Calculated properties

PW6B95-D3(BJ)//ωB97X-D3(BJ) gives the product complex of the gas-phase ligand exchange GaF3 + BH3 → GaHF2 + BH2F (singlet) (remark: not checked against measurements) a relative enthalpy at 298 K (vs. separated reactants) of -185.3 kJ/mol.
rev-vdW-DF2 on r²SCAN+rVV10 geometries predicts that isolated Al atom on defective free-standing ML 1H-MoSe2 (one V_Se, upper Se sublayer) (remark: the same calculation in r2SCAN+rVV10 missed its lab check) has an Eb at the lowest-energy site, relative to the free atom (positive = bound) of 2.73 eV, a saddle-point energy for passing through, measured from the free-atom limit of 0.14 eV, a most favorable site energy, adatom on the perfect sheet as reference of -1.47 eV and a ΔETS for passing through the sheet (ref. adatom on pristine sheet) of 1.40 eV.